Simulation summary

[mBEEF] Cu2ZnSnSe3S (Cm) (remark: doubtful: it includes the strain energy of another functional's geometry): energy of mixing from Cu2ZnSnS4 and Cu2ZnSnSe4 in the P-42m structure = 3.030 meV/atom